First-principles data

Q: What does DFT-PBEsol give for Ge migration by the interstitial mechanism in bixbyite In2O3 (Ia-3) (path: the lowest for long-range travel, charge +2) (remark: a rival form or path lies close; not checked against measurements)?
A: The lowest principal value of the migration dipole tensor, P_saddle − ⟨P_ground⟩ with the ground state averaged over its orientations (positive when it dilates the lattice) is -2.6 eV, the middle eigenvalue of ΔP = P_saddle − ⟨P_ground state⟩, with ⟨ ⟩ the average over orientations (positive for lattice expansion) is 0.1 eV and the largest principal value of the saddle-point elastic dipole tensor relative to the orientationally averaged ground-state dipole tensor (positive for lattice expansion) is 12.3 eV.

Q: What does RPBE give for migration of the Ta_Mo–Va_Mo pair in Mo (Im3̄m) (path: the lowest for long-range travel) (remark: a rival form or path lies close; the same calculation in PBEsol missed its lab check)?
A: The lowest principal value of the migration dipole tensor, P_saddle − ⟨P_ground⟩ with the ground state averaged over its orientations (positive when it dilates the lattice) is -3.8 eV, the middle eigenvalue of ΔP = P_saddle − ⟨P_ground state⟩, with ⟨ ⟩ the average over orientations (positive for lattice expansion) is 2.2 eV and the largest principal value of the saddle-point elastic dipole tensor relative to the orientationally averaged ground-state dipole tensor (positive for lattice expansion) is 2.9 eV.

Q: What does DFT-PBEsol give for interstitial Be diffusion in ZnGaInO₄ (P2/m) (with its cations ordered, path: the lowest for long-range travel along one line, charge +2) (remark: a rival form or path lies close; not checked against measurements)?
A: The lowest principal value of the migration dipole tensor, P_saddle − ⟨P_ground⟩ with the ground state averaged over its orientations (positive when it dilates the lattice) is -1.3 eV, the middle eigenvalue of ΔP = P_saddle − ⟨P_ground state⟩, with ⟨ ⟩ the average over orientations (positive for lattice expansion) is 5.7 eV and the largest principal value of the saddle-point elastic dipole tensor relative to the orientationally averaged ground-state dipole tensor (positive for lattice expansion) is 5.9 eV.

Q: What does DFT-HSE06 give for interstitial B diffusion in zinc-blende InP (F4̄3m) (path: the lowest for long-range travel, charge +1) (remark: a rival form or path lies close; the same calculation in r2SCAN missed its lab check)?
A: The lowest principal value of the migration dipole tensor, P_saddle − ⟨P_ground⟩ with the ground state averaged over its orientations (positive when it dilates the lattice) is -6.9 eV, the middle eigenvalue of ΔP = P_saddle − ⟨P_ground state⟩, with ⟨ ⟩ the average over orientations (positive for lattice expansion) is -4.2 eV and the largest principal value of the saddle-point elastic dipole tensor relative to the orientationally averaged ground-state dipole tensor (positive for lattice expansion) is -2.2 eV.

Q: What does DD-r²SCAN give for interstitial As diffusion in alpha-CaF₂ (path: the lowest for long-range travel within one plane, charge -1) (remark: a rival form or path lies close; not checked against measurements)?
A: The lowest principal value of the migration dipole tensor, P_saddle − ⟨P_ground⟩ with the ground state averaged over its orientations (positive when it dilates the lattice) is -5.5 eV, the middle eigenvalue of ΔP = P_saddle − ⟨P_ground state⟩, with ⟨ ⟩ the average over orientations (positive for lattice expansion) is -0.4 eV and the largest principal value of the saddle-point elastic dipole tensor relative to the orientationally averaged ground-state dipole tensor (positive for lattice expansion) is 9.3 eV.

Task: estimate the DFT-PBEsol result for C migration by the vacancy mechanism in monoclinic HfO2 (P21/c) (path: the lowest for long-range travel along one line, on O's site, paired with a vacancy of O, charge 0) (remark: not checked against measurements).
Answer: lowest principal value of the migration dipole tensor, P_saddle − ⟨P_ground⟩ with the ground state averaged over its orientations (positive when it dilates the lattice) -10.0 eV, middle eigenvalue of ΔP = P_saddle − ⟨P_ground state⟩, with ⟨ ⟩ the average over orientations (positive for lattice expansion) 12.3 eV and largest principal value of the saddle-point elastic dipole tensor relative to the orientationally averaged ground-state dipole tensor (positive for lattice expansion) 17.5 eV

Q: What does DFT-PBEsol give for interstitial N diffusion in zinc-blende AlAs (path: the lowest for long-range travel, charge -1) (remark: not checked against measurements)?
A: The lowest principal value of the migration dipole tensor, P_saddle − ⟨P_ground⟩ with the ground state averaged over its orientations (positive when it dilates the lattice) is -6.4 eV, the middle eigenvalue of ΔP = P_saddle − ⟨P_ground state⟩, with ⟨ ⟩ the average over orientations (positive for lattice expansion) is -2.0 eV and the largest principal value of the saddle-point elastic dipole tensor relative to the orientationally averaged ground-state dipole tensor (positive for lattice expansion) is 3.0 eV.

Task: estimate the DFT-r2SCAN result for interstitial Li diffusion in m-ZrO₂ (path: the lowest for long-range travel within one plane, charge +1) (remark: a rival form or path lies close; not checked against measurements).
Answer: lowest principal value of the migration dipole tensor, P_saddle − ⟨P_ground⟩ with the ground state averaged over its orientations (positive when it dilates the lattice) -5.0 eV, middle eigenvalue of ΔP = P_saddle − ⟨P_ground state⟩, with ⟨ ⟩ the average over orientations (positive for lattice expansion) 7.3 eV and largest principal value of the saddle-point elastic dipole tensor relative to the orientationally averaged ground-state dipole tensor (positive for lattice expansion) 9.8 eV

Q: What does DFT-r2SCAN give for interstitial Cl diffusion in diamond cubic Si (Fd3̄m) (path: the lowest for long-range travel, charge +1) (remark: this method missed its lab check)?
A: The lowest principal value of the migration dipole tensor, P_saddle − ⟨P_ground⟩ with the ground state averaged over its orientations (positive when it dilates the lattice) is -3.7 eV, the middle eigenvalue of ΔP = P_saddle − ⟨P_ground state⟩, with ⟨ ⟩ the average over orientations (positive for lattice expansion) is 0.3 eV and the largest principal value of the saddle-point elastic dipole tensor relative to the orientationally averaged ground-state dipole tensor (positive for lattice expansion) is 8.2 eV.

Task: estimate the DFT-PBEsol result for interstitial Si diffusion in cubic diamond (C) (path: the lowest for long-range travel, charge 0) (remark: a change of spin could lower the barrier; the same calculation in r2SCAN missed its lab check).
Answer: lowest principal value of the migration dipole tensor, P_saddle − ⟨P_ground⟩ with the ground state averaged over its orientations (positive when it dilates the lattice) -39.5 eV, middle eigenvalue of ΔP = P_saddle − ⟨P_ground state⟩, with ⟨ ⟩ the average over orientations (positive for lattice expansion) 3.8 eV and largest principal value of the saddle-point elastic dipole tensor relative to the orientationally averaged ground-state dipole tensor (positive for lattice expansion) 23.6 eV

Q: What does DFT-PBEsol give for interstitial P diffusion in MgO (Fm3̄m) (path: the lowest for long-range travel, charge -1) (remark: not checked against measurements)?
A: The lowest principal value of the migration dipole tensor, P_saddle − ⟨P_ground⟩ with the ground state averaged over its orientations (positive when it dilates the lattice) is -4.2 eV, the middle eigenvalue of ΔP = P_saddle − ⟨P_ground state⟩, with ⟨ ⟩ the average over orientations (positive for lattice expansion) is -3.0 eV and the largest principal value of the saddle-point elastic dipole tensor relative to the orientationally averaged ground-state dipole tensor (positive for lattice expansion) is 15.4 eV.

Task: estimate the DFT-PBEsol result for interstitial Pd diffusion in 4H-SiC (P6₃mc) (path: the lowest for long-range travel within one plane, charge 0) (remark: a rival form or path lies close; not checked against measurements).
Answer: lowest principal value of the migration dipole tensor, P_saddle − ⟨P_ground⟩ with the ground state averaged over its orientations (positive when it dilates the lattice) -9.4 eV, middle eigenvalue of ΔP = P_saddle − ⟨P_ground state⟩, with ⟨ ⟩ the average over orientations (positive for lattice expansion) 6.1 eV and largest principal value of the saddle-point elastic dipole tensor relative to the orientationally averaged ground-state dipole tensor (positive for lattice expansion) 14.1 eV

Q: What does DFT-PBEsol give for migration of the Cu_Nb–Va_Nb pair in Nb (Im3̄m) (path: the lowest for long-range travel) (remark: an unconfirmed saddle; this method missed its lab check)?
A: The lowest principal value of the migration dipole tensor, P_saddle − ⟨P_ground⟩ with the ground state averaged over its orientations (positive when it dilates the lattice) is -0.8 eV, the middle eigenvalue of ΔP = P_saddle − ⟨P_ground state⟩, with ⟨ ⟩ the average over orientations (positive for lattice expansion) is 4.0 eV and the largest principal value of the saddle-point elastic dipole tensor relative to the orientationally averaged ground-state dipole tensor (positive for lattice expansion) is 4.0 eV.

Q: What does DFT-r2SCAN give for migration of the Si_Ti–Va_Ti pair in anatase TiO₂ (I4₁/amd) (path: the lowest for long-range travel along one line, charge -4) (remark: a rival form or path lies close; not checked against measurements)?
A: The lowest principal value of the migration dipole tensor, P_saddle − ⟨P_ground⟩ with the ground state averaged over its orientations (positive when it dilates the lattice) is -5.4 eV, the middle eigenvalue of ΔP = P_saddle − ⟨P_ground state⟩, with ⟨ ⟩ the average over orientations (positive for lattice expansion) is -4.9 eV and the largest principal value of the saddle-point elastic dipole tensor relative to the orientationally averaged ground-state dipole tensor (positive for lattice expansion) is 10.6 eV.

Q: What does DFT-r2SCAN give for interstitial P diffusion in 2H-AlN (path: the lowest for long-range travel, charge -1) (remark: not checked against measurements)?
A: The lowest principal value of the migration dipole tensor, P_saddle − ⟨P_ground⟩ with the ground state averaged over its orientations (positive when it dilates the lattice) is -5.4 eV, the middle eigenvalue of ΔP = P_saddle − ⟨P_ground state⟩, with ⟨ ⟩ the average over orientations (positive for lattice expansion) is -4.8 eV and the largest principal value of the saddle-point elastic dipole tensor relative to the orientationally averaged ground-state dipole tensor (positive for lattice expansion) is 13.0 eV.

Task: estimate the DFT-HSE06 result for Mn migration by the interstitial mechanism in wurtzite ZnO (P63mc) (path: the lowest for long-range travel, charge +2) (remark: a rival form or path lies close; the supercell may bias an open shell's anisotropy; not checked against measurements).
Answer: lowest principal value of the migration dipole tensor, P_saddle − ⟨P_ground⟩ with the ground state averaged over its orientations (positive when it dilates the lattice) -1.2 eV, middle eigenvalue of ΔP = P_saddle − ⟨P_ground state⟩, with ⟨ ⟩ the average over orientations (positive for lattice expansion) 1.6 eV and largest principal value of the saddle-point elastic dipole tensor relative to the orientationally averaged ground-state dipole tensor (positive for lattice expansion) 4.2 eV

Task: estimate the DFT-HSE06 result for interstitial Ge diffusion in beta-Si₃N₄ (path: the lowest for long-range travel along one line, charge 0) (remark: not checked against measurements).
Answer: lowest principal value of the migration dipole tensor, P_saddle − ⟨P_ground⟩ with the ground state averaged over its orientations (positive when it dilates the lattice) -1.7 eV, middle eigenvalue of ΔP = P_saddle − ⟨P_ground state⟩, with ⟨ ⟩ the average over orientations (positive for lattice expansion) 0.1 eV and largest principal value of the saddle-point elastic dipole tensor relative to the orientationally averaged ground-state dipole tensor (positive for lattice expansion) 0.1 eV

Task: estimate the DFT-PBEsol result for interstitial Pd diffusion in wurtzite GaN (path: the lowest for long-range travel within one plane, charge 0) (remark: not checked against measurements).
Answer: lowest principal value of the migration dipole tensor, P_saddle − ⟨P_ground⟩ with the ground state averaged over its orientations (positive when it dilates the lattice) -3.7 eV, middle eigenvalue of ΔP = P_saddle − ⟨P_ground state⟩, with ⟨ ⟩ the average over orientations (positive for lattice expansion) -1.4 eV and largest principal value of the saddle-point elastic dipole tensor relative to the orientationally averaged ground-state dipole tensor (positive for lattice expansion) 3.7 eV

Q: What does DFT-PBEsol give for interstitial N diffusion in fcc Rh (path: the lowest for long-range travel) (remark: this method missed its lab check)?
A: The lowest principal value of the migration dipole tensor, P_saddle − ⟨P_ground⟩ with the ground state averaged over its orientations (positive when it dilates the lattice) is -4.6 eV, the middle eigenvalue of ΔP = P_saddle − ⟨P_ground state⟩, with ⟨ ⟩ the average over orientations (positive for lattice expansion) is 9.5 eV and the largest principal value of the saddle-point elastic dipole tensor relative to the orientationally averaged ground-state dipole tensor (positive for lattice expansion) is 9.5 eV.

Task: estimate the DFT-HSE06 result for interstitial P diffusion in A-type La₂O₃ (path: the lowest for long-range travel within one plane, charge -1) (remark: not checked against measurements).
Answer: lowest principal value of the migration dipole tensor, P_saddle − ⟨P_ground⟩ with the ground state averaged over its orientations (positive when it dilates the lattice) -11.3 eV, middle eigenvalue of ΔP = P_saddle − ⟨P_ground state⟩, with ⟨ ⟩ the average over orientations (positive for lattice expansion) -5.0 eV and largest principal value of the saddle-point elastic dipole tensor relative to the orientationally averaged ground-state dipole tensor (positive for lattice expansion) 11.2 eV

Task: estimate the DFT-HSE06 result for interstitial Mn diffusion in zinc-blende Si₀.₅Ge₀.₅ (an ordered alloy, path: the lowest for long-range travel, charge +1) (remark: not checked against measurements).
Answer: lowest principal value of the migration dipole tensor, P_saddle − ⟨P_ground⟩ with the ground state averaged over its orientations (positive when it dilates the lattice) 0.6 eV, middle eigenvalue of ΔP = P_saddle − ⟨P_ground state⟩, with ⟨ ⟩ the average over orientations (positive for lattice expansion) 1.9 eV and largest principal value of the saddle-point elastic dipole tensor relative to the orientationally averaged ground-state dipole tensor (positive for lattice expansion) 6.7 eV

Task: estimate the DFT-PBEsol result for migration of the Ru_Au–Va_Au pair in fcc Au (path: the lowest for long-range travel) (remark: a rival form or path lies close; this method missed its lab check).
Answer: lowest principal value of the migration dipole tensor, P_saddle − ⟨P_ground⟩ with the ground state averaged over its orientations (positive when it dilates the lattice) 2.3 eV, middle eigenvalue of ΔP = P_saddle − ⟨P_ground state⟩, with ⟨ ⟩ the average over orientations (positive for lattice expansion) 3.1 eV and largest principal value of the saddle-point elastic dipole tensor relative to the orientationally averaged ground-state dipole tensor (positive for lattice expansion) 9.5 eV

Task: estimate the DFT-PBEsol result for interstitial Zn diffusion in sapphire (Al₂O₃) (path: the lowest for long-range travel, charge +2) (remark: a rival form or path lies close; not checked against measurements).
Answer: lowest principal value of the migration dipole tensor, P_saddle − ⟨P_ground⟩ with the ground state averaged over its orientations (positive when it dilates the lattice) 0.5 eV, middle eigenvalue of ΔP = P_saddle − ⟨P_ground state⟩, with ⟨ ⟩ the average over orientations (positive for lattice expansion) 8.5 eV and largest principal value of the saddle-point elastic dipole tensor relative to the orientationally averaged ground-state dipole tensor (positive for lattice expansion) 30.6 eV

Q: What does DFT-PBEsol give for interstitial Pd diffusion in alpha-quartz SiO₂ (P3₂21) (path: the lowest for long-range travel along one line, charge 0) (remark: a rival form or path lies close; not checked against measurements)?
A: The lowest principal value of the migration dipole tensor, P_saddle − ⟨P_ground⟩ with the ground state averaged over its orientations (positive when it dilates the lattice) is -3.5 eV, the middle eigenvalue of ΔP = P_saddle − ⟨P_ground state⟩, with ⟨ ⟩ the average over orientations (positive for lattice expansion) is 1.0 eV and the largest principal value of the saddle-point elastic dipole tensor relative to the orientationally averaged ground-state dipole tensor (positive for lattice expansion) is 4.7 eV.